DFT results

formula & symmetry & functional & K0 [GPa] \\
\hline
CsCu₆F₁₈ & P2/m, monoclinic & r²SCAN+U & 87 \\
Fe2InO4 & Cm & r²SCAN+U & 165 \\
Ti₂ReO₆ & P4₂/mnm, tetragonal & DFT (r2SCAN) & 253 \\
ordered Sn₀.₅Ge₀.₅ & F4̄3m, cubic & DFT (r2SCAN) & 54 \\
ordered Hg₀.₅Cd₀.₅Se & Pna2₁, orthorhombic & r²SCAN+rVV10 & 53 \\
Al₅O₃N₃ & Pmm2, orthorhombic & DFT (r2SCAN) & 134 \\
CaV2O6 & C2/m & r²SCAN+rVV10 & 91 \\
SrOs₂As₂ & I4/mmm, tetragonal & DFT (r2SCAN) & 90 \\
Ti2NiB3 & R-3m & DFT (r2SCAN) & 221 \\
CeBi₃Ir₄O₁₄ & R3̄m, rhombohedral & DFT (r2SCAN) & 208 \\
NaFeSe2 & P1 & r²SCAN+rVV10 & 28 \\
Ti₂VFe₃ & P6₃/mmc, hexagonal & DFT (PBEsol) & 198 \\